{"formula": "amorphous Al2O3 surface with an OH density of 7.2 nm⁻²", "case": "Mo(CO)6 adsorbed on a full inhibitor layer of pivalic acid (bound by tBuCOOH + OH* → C5H9O2* + H2O; 3.6 per nm²), less one molecule per cell,, 1.11 nm² slab cell, gas phase at 10 Pa", "xc": "transition-state theory on rev-vdW-DF2//r2SCAN+rVV10", "remark": "not checked against measurements; one patch of a glass that a learned potential made; the slab has a lower form; with estimated vibrations", "log10 of the equilibrium fractional coverage by the intact molecule, ignoring reactions (250 °C)": -9.1}
{"formula": "clean Ru(0001)", "case": "(benzene)(1,3-cyclohexadiene)ruthenium adsorbed, 1.01 nm² slab cell, gas phase at 10 Pa", "xc": "transition-state theory on r2SCAN+rVV10", "remark": "crowded by its periodic images; the adsorbed molecule has a nearly broken bond", "log10 of the equilibrium fractional coverage by the intact molecule, ignoring reactions (250 °C)": 0.0}
{"formula": "a-Si3N4 with 4.3 NH2/nm² and 4.3 NH/nm²", "case": "MoCl5 adsorbed on a full inhibitor layer of trichloro(propyl)silane (bound by Si(nPr)Cl3 + H* → SiC3H7Cl2* + HCl; 2.6 per nm²), 1.16 nm² slab cell, gas phase at 10 Pa", "xc": "transition-state theory on HSE06-D3(BJ)//r2SCAN+rVV10", "remark": "not checked against measurements; its electronic state is in doubt; one patch of a glass that a learned potential made; the slab has a lower form; with estimated vibrations", "log10 of the equilibrium fractional coverage by the intact molecule, ignoring reactions (400 °C)": -8.2}
{"formula": "amorphous SiO2 surface with an OH density of 4.1 nm⁻²", "case": "CF3C2H4SH adsorbed, 1.45 nm² slab cell, gas phase at 10 Pa", "xc": "transition-state theory on optB88-vdW//r2SCAN+rVV10", "remark": "not checked against measurements; one patch of a glass that a learned potential made; the slab has a lower form", "log10 of the equilibrium fractional coverage by the intact molecule, ignoring reactions (250 °C)": -4.9}
{"formula": "(111)-oriented TiN terminated by a full monolayer of NH instead of the next plane of nitrogen", "case": "Mo(CO)6 adsorbed, 0.93 nm² slab cell, gas phase at 10 Pa", "xc": "transition-state theory on optB88-vdW//r2SCAN+rVV10", "remark": "not checked against measurements", "log10 of the equilibrium fractional coverage by the intact molecule, ignoring reactions (250 °C)": -8.0}
{"formula": "clean Pt(111)", "case": "MoCl5 adsorbed on a full inhibitor layer of acetylacetone (enol) (bound by Hacac → C5H7O2* + ½ H2; 2.4 per nm²), less one molecule per cell,, 1.67 nm² slab cell, gas phase at 10 Pa", "xc": "transition-state theory on rev-vdW-DF2//r2SCAN+rVV10", "remark": "not checked against measurements; its electronic state is in doubt; with estimated vibrations", "log10 of the equilibrium fractional coverage by the intact molecule, ignoring reactions (400 °C)": 0.0}
{"formula": "clean W(110)", "case": "HfI4 adsorbed on a full inhibitor layer of aniline (bound by aniline → C6H6N* + ½ H2; 2.0 per nm²), less one molecule per cell,, 1.48 nm² slab cell, gas phase at 10 Pa", "xc": "transition-state theory on optB88-vdW//r2SCAN+rVV10", "remark": "not checked against measurements; with estimated vibrations", "log10 of the equilibrium fractional coverage by the intact molecule, ignoring reactions (250 °C)": 0.0}
{"formula": "model Ru native oxide: disordered RuO2 overlayer on Ru(0001), 3.8 OH per nm²", "case": "tricarbonyl(trimethylenemethane)ruthenium adsorbed on a full inhibitor layer of (dimethylamino)trimethylsilane (bound by SiMe3(NMe2) + H* → SiC3H9* + C2H7N; 2.5 per nm²), less one molecule per cell,, 1.57 nm² slab cell, gas phase at 10 Pa", "xc": "transition-state theory on rev-vdW-DF2//r2SCAN+rVV10", "remark": "not checked against measurements; its electronic state is in doubt; one patch of a glass that a learned potential made; with estimated vibrations", "log10 of the equilibrium fractional coverage by the intact molecule, ignoring reactions (250 °C)": -12.3}
{"formula": "clean Mo(110)", "case": "MoCl5 adsorbed on a full inhibitor layer of hexanethiol (bound by HexSH → C6H13* + S* + ½ H2; 2.6 per nm²), 1.54 nm² slab cell, gas phase at 10 Pa", "xc": "transition-state theory on optB88-vdW//r2SCAN+rVV10", "remark": "not checked against measurements; the adsorbed precursor is ionized, so this holds only at about one per cell; with estimated vibrations", "log10 of the equilibrium fractional coverage by the intact molecule, ignoring reactions (400 °C)": -0.2}
{"formula": "bare Cu(111)", "case": "RuO4 adsorbed on a full inhibitor layer of hexafluoroacetylacetone (enol) (bound by Hhfac → C5HO2F6* + ½ H2; 2.7 per nm²), 1.48 nm² cell, gas at 10 Pa", "xc": "transition-state theory on r2SCAN+rVV10", "remark": "not checked against measurements; the inhibitors move aside, over an unknown barrier; with estimated vibrations", "log10 of the equilibrium fractional coverage by the intact molecule, ignoring reactions (250 °C)": 0.0}
{"formula": "bare C54-TiSi2(001)", "case": "bis(2,4-dimethylpentadienyl)ruthenium adsorbed, 1.57 nm² cell, gas at 10 Pa", "xc": "transition-state theory on optB88-vdW//r2SCAN+rVV10", "remark": "not checked against measurements; crowded by its periodic images; includes a rearrangement of the surface; the adsorbed molecule has a nearly broken bond; the slab has a lower form", "log10 of the equilibrium fractional coverage by the intact molecule, ignoring reactions (250 °C)": 0.0}
{"formula": "amorphous HfO2 surface with an OH density of 6.7 nm⁻²", "case": "MoO2Cl2 adsorbed on a full inhibitor layer of ethanol (bound by EtOH + OH* → C2H5O* + H2O; 5.9 per nm²), 1.19 nm² slab cell, gas phase at 10 Pa", "xc": "transition-state theory on optB88-vdW//r2SCAN+rVV10", "remark": "not checked against measurements; one patch of a glass that a learned potential made; with estimated vibrations", "log10 of the equilibrium fractional coverage by the intact molecule, ignoring reactions (400 °C)": -8.2}